Simulation summary

[PBEsol] AsNU in No. 129: E_form = -1.06 eV per atom
[r2SCAN] BaLi₂O₃ in No. 123: E_form = -1.90 eV per atom
[PBE] OsSTe in No. 198: E_form = -0.13 eV per atom
[r²SCAN+U] GeMn₂O₄ in No. 63: E_form = -1.98 eV per atom
[r²SCAN+rVV10] AsSbSr in No. 63: E_form = -0.88 eV per atom
[r2SCAN] H2O in P41212: E_form = -1.04 eV per atom; vs lab value: H2O (ice I (hexagonal), P63/mmc): formation enthalpy -292.72 kJ/mol (273 K)
[r2SCAN] ThScPt2In in P42/mnm, no spin: E_form = -1.15 eV per atom
[r2SCAN] Ti4N5 in P-1: E_form = -1.72 eV per atom
[r2SCAN] CFNa₃O₃ in No. 155: E_form = -2.06 eV per atom
[r2SCAN] ErNaO₂ in No. 15: E_form = -3.13 eV per atom
[r2SCAN] C₂CaN₂Pt in No. 74: E_form = -0.45 eV per atom
[PBE] FO₄Sr₃V in No. 140: E_form = -2.77 eV per atom
[r²SCAN+rVV10] Ba2Sr3Cl9 in Pmmn: E_form = -2.80 eV per atom
[r2SCAN] LiMgTe₂Tl in No. 131: E_form = -0.86 eV per atom
[r2SCAN] AgCl₄Cs₂Li in No. 122: E_form = -1.79 eV per atom
[r²SCAN+U] Cl₆HgK₂Mn in No. 87: E_form = -1.62 eV per atom
[r2SCAN] BaLaO₆V₂ in No. 123: E_form = -3.15 eV per atom
[r²SCAN+rVV10] NaCaSb in F-43m: E_form = -0.94 eV per atom
[r2SCAN] Li₂O₆SiTe in No. 163: E_form = -2.06 eV per atom
[r2SCAN] Rb3TaS4 in I-43m: E_form = -1.45 eV per atom
[r²SCANh] O₆Sr₂TaTl in No. 87: E_form = -2.66 eV per atom
[r2SCAN] KTlPb2S3 in Pm: E_form = -0.75 eV per atom
[r2SCAN] TiNbAs in I4/mmm: E_form = -0.72 eV per atom
[r2SCAN] Ba₃BeSi₃Zn₂ in No. 189: E_form = -0.39 eV per atom
[r2SCAN] NSTa in No. 129: E_form = -1.03 eV per atom
[r2SCAN] EuLaN₅Y₃ in No. 160: E_form = -1.67 eV per atom
[PBE] Co₅Ga₉Ru₆ in No. 166: E_form = -0.22 eV per atom
[HSE06] InSiTe₃ in No. 148: E_form = -0.30 eV per atom
[r2SCAN] CsRbS in P4/nmm: E_form = -1.20 eV per atom
[r2SCAN] LiNdO₂ in No. 63: E_form = -2.93 eV per atom
[r2SCAN] AgBiK in No. 194: E_form = -0.17 eV per atom
[r²SCAN+rVV10] LaS₄SiTl in No. 11: E_form = -1.42 eV per atom